DFT results

Crystal; Space group; System; Theory; Remark; Result
hydroxylated monoclinic ZrO₂(1̄11) surface (4.5 bridging OH/nm²); -; "C atom (in C9H17N2O3Zr; bonded to H, 2 C and Zr; C-C 1.41 to 1.52 Å, C-Zr 2.50 Å; one of 2 alike) of the adsorbed product of the step O-Zr(C5H5)(NMe2)2* + O3 → O-Zr(NMe2)2(C5H5O3)* (earlier: ZrCp(NMe2)3 binds at O-H and loses NMe2 as HNMe2), surface coverage 0.75 nm⁻²"; PBEsol ΔSCF on r2SCAN+rVV10 geometries; "not checked against measurements; the product may have lower forms"; core-level C 1s binding-energy shift (relative to C bonded to H, 2 C and Zr in gaseous ZrCp(NMe2)3) -1.32 eV
dried amorphous SiO2, with strained, exposed Si and 1.4 free OH per nm²; -; "C atom (in C5H9O2; bonded to 3 H and C; one of 3 alike) of reacted tBuCOOH (split into C5H9O2 (on Si) and H (on O)), coverage 0.69 per nm²"; r2SCAN ΔSCF on r2SCAN+rVV10 geometries; "not checked against measurements; one small patch, and a learned potential made the glass; the surface is metastable, as it has a lower form; other products may be lower"; "core-level C 1s binding-energy shift (relative to C bonded to 3 H and C in gaseous tBuCOOH) 0.03 eV; initial-state part of the C 1s shift (relative to C bonded to 3 H and C in gaseous tBuCOOH) 0.55 eV; final-state (screening) part of the C 1s shift (relative to C bonded to 3 H and C in gaseous tBuCOOH) -0.52 eV"
4H-SiC; P63mc; P on Si's site next to interstitial H, 4H polytype, charge 0, on the Si site with 4 C at 1.89 to 1.90 Å, atom: C with 3 Si at 1.90 to 1.91 Å and 1 P at 1.98 Å, 2.0 Å from the defect; r2SCAN ΔSCF; such values missed their lab check; "core-level C 1s binding-energy shift (relative to the same site in the perfect crystal) 0.16 eV; core-level C 1s binding-energy shift (relative to the mean over C's sites in the perfect crystal) 0.19 eV; initial-state part of the C 1s shift (relative to the same site in the perfect crystal) 0.35 eV; final-state (screening) part of the C 1s shift (relative to the same site in the perfect crystal) -0.19 eV"
Mo(110) with half a monolayer of O adsorbed at three-fold hollows in a (2×1) pattern; -; C atom (bonded to 3 H and Al, and to Mo of the surface) of intact adsorbed AlMe3, surface coverage 0.89 nm⁻²; PBEsol ΔSCF on r2SCAN+rVV10 geometries; "not checked against measurements; at best metastable, as a reacted form is lower"; core-level C 1s binding-energy shift (relative to C bonded to 3 H and Al in gaseous AlMe3, after adding the adsorbate-free surface's work function) -0.95 eV
hydroxylated hexagonal La2O3(0001), with 10.0 OH per nm²; -; "C atom (in C6H16HfN2; bonded to 2 H, N and C; one of 2 alike) of the adsorbed product of the step O-H* + O-Hf(NEtMe)3* → (O)2Hf(NEtMe)2* + HNEtMe (earlier: Hf(NEtMe)4 binds at O-H and loses NEtMe as HNEtMe), coverage 0.83 per nm²"; HSE06 ΔSCF on r2SCAN+rVV10 geometries; "not checked against measurements; one of several forms of this termination; the surface is metastable, as it has a lower form; the product may have lower forms; a little less sure, as it converged slowly"; core-level C 1s binding-energy shift (relative to C bonded to 2 H, N and C in gaseous Hf(NEtMe)4) -1.64 eV
clean, distorted cubic TaN(100) surface; -; "C atom (bonded to H and 2 C, and to Ta of the surface; C-C 1.40 to 1.43 Å, C-surface Ta 2.74 Å) of intact adsorbed aniline, surface coverage 0.65 nm⁻²"; RPBE ΔSCF on r2SCAN+rVV10 geometries; "not checked against measurements; the thin slab distorts; the surface is metastable, as it has a lower form; the slab is probably too thin, so it may be 0.4 eV off"; core-level C 1s binding-energy shift (relative to C bonded to H and 2 C in gaseous aniline, 1.39 and 1.39 Å from its heavy neighbours, after adding the adsorbate-free surface's work function) -1.87 eV
bare amorphous InGaZnO4; -; "C atom (in C2H5S; bonded to 2 H, C and S) of reacted EtSH (split into C2H5S (on Zn) and H (on O)), coverage 0.86 per nm²"; r2SCAN ΔSCF on r2SCAN+rVV10 geometries; "not checked against measurements; one small patch, and a learned potential made the glass; other products may be lower"; "core-level C 1s binding-energy shift (relative to C bonded to 2 H, C and S in gaseous EtSH) -0.44 eV; initial-state part of the C 1s shift (relative to C bonded to 2 H, C and S in gaseous EtSH) 1.02 eV; final-state (screening) part of the C 1s shift (relative to C bonded to 2 H, C and S in gaseous EtSH) -1.46 eV"
Si(100)-(2×1), with one OH and one H on each dimer, and every OH on the same side of the row; -; "C atom (in a molecule with no bond to the surface; bonded to H, O and 2 C) of intact adsorbed iPrOH, coverage 0.85 per nm²"; PBEsol ΔSCF on r2SCAN+rVV10 geometries; not checked against measurements; core-level C 1s binding-energy shift (relative to C bonded to H, O and 2 C in gaseous iPrOH) -1.36 eV
clean C54-TiSi₂(001); -; C atom (bonded to H and 2 O, and to Si of the surface) of intact adsorbed HCOOH, surface coverage 0.64 nm⁻²; RPBE ΔSCF on r2SCAN+rVV10 geometries; "not checked against measurements; the thin slab distorts; the surface is metastable, as it has a lower form"; core-level C 1s binding-energy shift (relative to C bonded to H and 2 O in gaseous HCOOH, after adding the adsorbate-free surface's work function) -4.72 eV
bare Ir(111); -; "C atom (in CO; bonded to O, and to Ir of the surface) of reacted COS (split into CO (on Ir) and S (on Ir)), coverage 0.98 per nm²"; RPBE ΔSCF on r2SCAN+rVV10 geometries; "not checked against measurements; other products may be lower"; core-level C 1s binding-energy shift (relative to C bonded to O and S in gaseous COS, after adding the adsorbate-free surface's work function) -3.73 eV
clean AlN(101̄0) surface; -; "C atom (in CH3; bonded to 3 H, and to Al of the surface) of reacted AlMe2Cl (split into CH3AlCl (on Al and N) and CH3 (on Al)), surface coverage 1.08 nm⁻²"; r2SCAN ΔSCF on r2SCAN+rVV10 geometries; "not checked against measurements; other products may be lower"; "core-level C 1s binding-energy shift (relative to C bonded to 3 H and Al in gaseous AlMe2Cl) -2.43 eV; initial-state part of the C 1s shift (relative to C bonded to 3 H and Al in gaseous AlMe2Cl) -1.04 eV; final-state (screening) part of the C 1s shift (relative to C bonded to 3 H and Al in gaseous AlMe2Cl) -1.39 eV"
(0001) face of ruthenium with 25% of its hcp hollows filled by oxygen in a 2×2 superstructure; -; "C atom (bonded to H and 2 C; one of 5 alike) of intact adsorbed PhSH, surface coverage 0.99 nm⁻²"; r2SCAN ΔSCF on r2SCAN+rVV10 geometries; "not checked against measurements; at best metastable, as a reacted form is lower"; "core-level C 1s binding-energy shift (relative to C bonded to H and 2 C in gaseous PhSH, 1.39 and 1.39 Å from its heavy neighbours, after adding the adsorbate-free surface's work function) -0.78 eV; initial-state part of the C 1s shift (relative to C bonded to H and 2 C in gaseous PhSH, 1.39 and 1.39 Å from its heavy neighbours, after adding the adsorbate-free surface's work function) 1.00 eV; final-state (screening) part of the C 1s shift (relative to C bonded to H and 2 C in gaseous PhSH, 1.39 and 1.39 Å from its heavy neighbours, after adding the adsorbate-free surface's work function) -1.78 eV"